Computed values

bond-breaking step (CH3)2NNH2* → N(CH3)2* + NH2* on Mo(110) with a pre-adsorbed (Cp) layer of 2.3 nm⁻², 1.75 nm² cell by harmonic transition-state theory on r2SCAN+rVV10//rev-vdW-DF2 (remark: the same calculation in rev-vdW-DF2 missed its lab check on clean surfaces' barriers; any barrier to entering the layer is left out; may be too fast, as any rise to the separated fragments isn't counted) -> log10 of the probability of reaction per impinging gas molecule at 300 °C, provided the layer does not block it 0.0
reaction (CH3)2NNH2* → N(CH3)2* + NH2* on Ru(0001) precovered with 2.9 tmm per nm², 1.02 nm² cell, tmm: trimethylenemethane by harmonic transition-state theory on rev-vdW-DF2 (remark: this method missed its lab check on clean surfaces' barriers; any barrier to entering the layer is left out; may be too fast, as any rise to the separated fragments isn't counted) -> log10 of the probability of reaction per impinging gas molecule at 300 °C, provided the layer does not block it -5.3
Si2H6* → SiH3SiH2* + H* on the Si-terminated NbSi2(10-12) surface with 3.9 N(CH3)2/nm² preadsorbed, 1.53 nm² cell by harmonic transition-state theory on r2SCAN+rVV10//rev-vdW-DF2 (remark: the same calculation in rev-vdW-DF2 missed its lab check on clean surfaces' barriers; the layer rearranges into a higher form than its reference, and a lower one may exist) -> log10 of the probability of reaction per impinging gas molecule at 300 °C, provided the layer does not block it -0.6
reaction Rh(EtCp)(cod)* → Rh(cyclo[CH2CH2CHCHCH2CHCHCH])(EtCp)* + H* on Rh(111) precovered with 7.6 O per nm², 1.57 nm² cell, cod: 1,5-cyclooctadiene by harmonic transition-state theory on optB88-vdW//rev-vdW-DF2 (remark: the same calculation in rev-vdW-DF2 missed its lab check on clean surfaces' barriers; the layer has a lower arrangement that the search missed; the layer rearranges into a higher form than its reference, and a lower one may exist; the search may have missed a lower arrangement of the layer; any barrier to entering the layer is left out; may be too fast, as any rise to the separated fragments isn't counted) -> log10 of the probability of reaction per impinging gas molecule at 300 °C, provided the layer does not block it -0.1
reaction Pt(CH2CHCH2)2* → Pt(CH2CHCH2)* + CH2CHCH2* on Si-terminated PtSi(011) (axes b < a < c) precovered with 5.7 I per nm², 1.58 nm² cell by harmonic transition-state theory on RPBE//rev-vdW-DF2 (remark: the layer rearranges into a higher form than its reference, and a lower one may exist; may be too fast, as any rise to the separated fragments isn't counted) -> log10 of the probability of reaction per impinging gas molecule at 300 °C, provided the layer does not block it -30.2
Ir(hfac)(CO)2* → Ir(CF3C(O)CC(CF3)O)(CO)2* + H* step on an iridium(111) surface precovered with 11.2 aluminum atoms per nm², 1.61 nm² cell, hfac: hexafluoroacetylacetonate by harmonic transition-state theory on RPBE//rev-vdW-DF2 (remark: the surface itself rearranges; the layer rearranges into a higher form than its reference, and a lower one may exist; the search may have missed a lower arrangement of the layer; only an estimate, as no saddle converged; may be too fast, as any rise to the separated fragments isn't counted; further bonds break past the saddle) -> common logarithm of the reaction probability per molecule striking the surface from the gas at 300 °C 0.0
reaction Ru(EtCp)2* → Ru(cyclo[C(CHCH3)CHCHCHCH])(EtCp)* + H* on Al-terminated RuAl(100) precovered with 22.3 Ru per nm², 1.61 nm² cell by harmonic transition-state theory on RPBE//rev-vdW-DF2 (remark: the search may have missed a lower arrangement of the layer; may be too fast, as any rise to the separated fragments isn't counted) -> common logarithm of the reaction probability per molecule striking the surface from the gas at 300 °C 0.0
reaction Ti(CH3)2Cp2* → Ti(CH3)2(Cp)* + (Cp)* on Si-terminated C54-TiSi2(111) precovered with 13.2 H per nm², 1.82 nm² cell by harmonic transition-state theory on rev-vdW-DF2 (remark: this method missed its lab check on clean surfaces' barriers; the layer has a lower arrangement that the search missed; the surface itself rearranges; counts from the reactant's rearranged layer; the top may be too high, as its layer is in a higher form than the reactant's; the search may have missed a lower arrangement of the layer; may include a further rebuilding of the surface; a lower path may have been missed; may be too fast, as any rise to the separated fragments isn't counted) -> log10 of the probability of reaction per impinging gas molecule at 300 °C, provided the layer does not block it -15.3
surface reaction SiH3CH3_ad → SiH2CH3_ad + H_ad on Si-terminated TaSi2(10-12) in the presence of 6.5 coadsorbed I per nm², 1.53 nm² cell by harmonic transition-state theory on optB88-vdW//rev-vdW-DF2 (remark: the same calculation in rev-vdW-DF2 missed its lab check on clean surfaces' barriers; the barrier may be far too high, as the path may not begin at the reactant's lowest pose; the surface itself rearranges; the layer rearranges into a higher form than its reference, and a lower one may exist; the search may have missed a lower arrangement of the layer; the barrier may be far too high, as the top wasn't joined to the reactant; getting through the layer probably has a higher barrier; no saddle, as the path falls straight to the products) -> log10 of the probability of reaction per impinging gas molecule at 300 °C, provided the layer does not block it -14.9
the reaction Cu(Me-amd)* → Cu* + Me-amd* on Al-terminated θ-CuAl2(001) precovered with 6.8 CH3 per nm², 1.46 nm² cell, Me-amd: N,N'-dimethylacetamidinate by harmonic transition-state theory on rev-vdW-DF2 (remark: this method missed its lab check on clean surfaces' barriers; the saddle has no imaginary mode on a rigid slab; the surface itself rearranges; the layer rearranges into a higher form than its reference, and a lower one may exist; may be too fast, as any rise to the separated fragments isn't counted) -> log10 of the probability of reaction per impinging gas molecule at 300 °C, provided the layer does not block it 0.0
reaction NiCp(NO)* → Ni(NO)* + (Cp)* on Ni/Si-terminated NiSi(111) precovered with 2.6 N(CH3)2 per nm², 1.16 nm² cell by harmonic transition-state theory on optB88-vdW//rev-vdW-DF2 (remark: the same calculation in rev-vdW-DF2 missed its lab check on clean surfaces' barriers; the layer rearranges into a higher form than its reference, and a lower one may exist; the path may rise further; only an estimate, as no saddle converged; may be too fast, as any rise to the separated fragments isn't counted) -> log10 of the probability of reaction per impinging gas molecule at 300 °C, provided the layer does not block it -0.1
dissociation of adsorbed SiH2Cl2 into adsorbed SiHCl2 and H on F-covered, Si-terminated tetragonal WSi2(112) (14.5 F nm⁻²), 1.24 nm² cell by harmonic transition-state theory on RPBE//rev-vdW-DF2 (remark: the layer has a lower arrangement that the search missed; the surface itself rearranges; counts from the reactant's rearranged layer; may include a further rebuilding of the surface) -> log10 of the probability of reaction per impinging gas molecule at 300 °C, provided the layer does not block it -23.5